| Crystal | System | Theory | Remark | Result |
|---|---|---|---|---|
| Ge(111) surface with each outermost Ge atom capped by one Cl atom | surface Ge atom (bonded to 4 Ge; 2.9 Å below the surface's top heavy atom; one of 9 alike) | PBEsol ΔSCF on r2SCAN+rVV10 geometries | a 3p hole stands in for the 3d one | Ge 3d5/2 BE (vs. E<sub>vac</sub>, one-point calibration to experiment) 35.32 eV; Ge 3d5/2 core-level shift with respect to the substrate line -0.08 eV |
| H/Si<sub>0.5</sub>Ge<sub>0.5</sub>(100)-(2×1) with two H per dimer, one on each atom | surface Ge atom (bonded to 2 H and 2 Ge; 0.1 Å above the adsorbate-free surface's top heavy atom) beside reacted SF6 (split into F4S (with no bond to the surface) and 2 × F (on Si)), coverage = 0.82/nm2 | PBEsol ΔSCF on r2SCAN+rVV10 geometries | its lab check passed, but had no case like this; one random arrangement of the alloy; a 3p hole stands in for the 3d one; other products may be lower | Ge 3d5/2 XPS peak position on a binding-energy scale zeroed at the adsorbate-free surface's vacuum level and calibrated with one measured line 34.02 eV; Ge 3d5/2 core-level shift with respect to the substrate line 0.33 eV |